Q: What does DFT (r2SCAN) give for Cu2SrBa (P4/mmm)?
A: The phonon-induced electrical resistivity parallel to the basal plane at room temperature is 36.74 micro-ohm cm, the c-axis resistivity due to electron-phonon scattering at room temperature is 40.52 micro-ohm cm, the e-ph coupling constant is 0.653 and the electron mean free path λ (300 K) is 3.929 nm.

Task: estimate the DFT-PBEsol result for Ag5Mg (P-62m).
Answer: phonon-induced electrical resistivity parallel to the basal plane at room temperature 3.191 micro-ohm cm, c-axis resistivity due to electron-phonon scattering at room temperature 2.768 micro-ohm cm, e-ph coupling constant 0.175 and electron mean free path λ (300 K) 32.97 nm

Task: estimate the DFT (r2SCAN) result for ZnPd2MgLa (I-4m2) (same cell size and shape as SrMgPd2Zn).
Answer: phonon-induced electrical resistivity parallel to the basal plane at room temperature 17.41 micro-ohm cm, c-axis resistivity due to electron-phonon scattering at room temperature 23.80 micro-ohm cm, e-ph coupling constant 0.416 and electron mean free path λ (300 K) 7.281 nm

Q: What does DFT (r2SCAN) give for cubic ZrN (biaxially strained by -1.5% in the (111) plane)?
A: The phonon-induced electrical resistivity parallel to the basal plane at room temperature is 13.70 micro-ohm cm, the c-axis resistivity due to electron-phonon scattering at room temperature is 13.91 micro-ohm cm, the e-ph coupling constant is 0.805 and the electron mean free path λ (300 K) is 5.136 nm.
Experiment gives unstrained ZrN (Fm-3m) an electron–phonon coupling constant of 0.67. Experiment gives unstrained ZrN (NaCl type, Fm-3m) a resistivity of 13.6 μΩ cm (298 K).

Task: estimate the DFT (r2SCAN) result for CdNi6Ta (P4/mmm).
Answer: phonon-induced electrical resistivity parallel to the basal plane at room temperature 15.45 micro-ohm cm, c-axis resistivity due to electron-phonon scattering at room temperature 32.08 micro-ohm cm, e-ph coupling constant 0.134 and electron mean free path λ (300 K) 12.18 nm

Task: estimate the DFT-PBEsol result for V5Hf (P-3m1) (remark: doubtful).
Answer: phonon-induced electrical resistivity parallel to the basal plane at room temperature 143.9 micro-ohm cm, c-axis resistivity due to electron-phonon scattering at room temperature 97.76 micro-ohm cm, e-ph coupling constant 2.222 and electron mean free path λ (300 K) 0.783 nm

Task: estimate the DFT (r2SCAN) result for rock-salt TiN (Fm-3m) (+1% biaxial strain in the (001) plane).
Answer: phonon-induced electrical resistivity parallel to the basal plane at room temperature 19.61 micro-ohm cm, c-axis resistivity due to electron-phonon scattering at room temperature 16.28 micro-ohm cm, e-ph coupling constant 0.805 and electron mean free path λ (300 K) 3.445 nm
Measurements on unstrained TiN (Fm-3m) find a resistivity of 21.7 μΩ cm (bulk). Measurements on unstrained TiN (face-centred cubic, Fm-3m) find a resistivity of 25 μΩ cm (298 K).

Task: estimate the DFT (r2SCAN) result for Ag3Au (P63/mmc).
Answer: phonon-induced electrical resistivity parallel to the basal plane at room temperature 3.024 micro-ohm cm, c-axis resistivity due to electron-phonon scattering at room temperature 2.829 micro-ohm cm, e-ph coupling constant 0.173 and electron mean free path λ (300 K) 34.29 nm

Q: What does DFT (r2SCAN) give for W3V (P4/mmm)?
A: The phonon-induced electrical resistivity parallel to the basal plane at room temperature is 4.385 micro-ohm cm, the c-axis resistivity due to electron-phonon scattering at room temperature is 4.358 micro-ohm cm, the e-ph coupling constant is 0.157 and the electron mean free path λ (300 K) is 25.65 nm.

Q: What does DFT-PBEsol give for Mo2Ge (I4/mmm)?
A: The phonon-induced electrical resistivity parallel to the basal plane at room temperature is 34.57 micro-ohm cm, the c-axis resistivity due to electron-phonon scattering at room temperature is 35.95 micro-ohm cm, the e-ph coupling constant is 0.900 and the electron mean free path λ (300 K) is 2.960 nm.

Task: estimate the DFT (r2SCAN) result for Ta2ZrN (P4/nmm).
Answer: phonon-induced electrical resistivity parallel to the basal plane at room temperature 29.16 micro-ohm cm, c-axis resistivity due to electron-phonon scattering at room temperature 44.95 micro-ohm cm, e-ph coupling constant 0.567 and electron mean free path λ (300 K) 3.645 nm

Task: estimate the DFT (r2SCAN) result for Zn2LaBaSi2 (P-3m1).
Answer: phonon-induced electrical resistivity parallel to the basal plane at room temperature 65.83 micro-ohm cm, c-axis resistivity due to electron-phonon scattering at room temperature 334.9 micro-ohm cm, e-ph coupling constant 0.401 and electron mean free path λ (300 K) 3.196 nm

Q: What does DFT (r2SCAN) give for WRh3 (P63/mmc)?
A: The phonon-induced electrical resistivity parallel to the basal plane at room temperature is 23.12 micro-ohm cm, the c-axis resistivity due to electron-phonon scattering at room temperature is 19.06 micro-ohm cm, the e-ph coupling constant is 0.413 and the electron mean free path λ (300 K) is 6.514 nm.

Q: What does DFT (r2SCAN) give for Ti4RuAg (P4/mmm)?
A: The phonon-induced electrical resistivity parallel to the basal plane at room temperature is 14.23 micro-ohm cm, the c-axis resistivity due to electron-phonon scattering at room temperature is 36.35 micro-ohm cm, the e-ph coupling constant is 0.188 and the electron mean free path λ (300 K) is 10.57 nm.

Q: What does DFT-PBEsol give for Cu (+2% [001] uniaxial strain, lateral dimensions fixed)?
A: The phonon-induced electrical resistivity parallel to the basal plane at room temperature is 1.751 micro-ohm cm, the c-axis resistivity due to electron-phonon scattering at room temperature is 1.741 micro-ohm cm, the e-ph coupling constant is 0.125 and the electron mean free path λ (300 K) is 39.13 nm.
Experiment gives unstrained Cu (Fm-3m) a resistivity of 1.75 μΩ cm (not hard-drawn) and an electron–phonon coupling constant of 0.13 (tunnelling).

Task: estimate the DFT (r2SCAN) result for Mo3W4 (R-3m).
Answer: phonon-induced electrical resistivity parallel to the basal plane at room temperature 5.997 micro-ohm cm, c-axis resistivity due to electron-phonon scattering at room temperature 5.728 micro-ohm cm, e-ph coupling constant 0.317 and electron mean free path λ (300 K) 15.38 nm